First-principles data

compound	system	method	remark	work function φ [eV]
HfZrNbSe6	nanosheet, biaxially strained in plane by +0.75%	PBE	-	5.13
NiSBr	nanosheet	LDA	-	5.52
GeSc2SeTe3	nanosheet	PBE	doubtful	4.83
ZrSnSe4	nanosheet	r2SCAN	-	6.01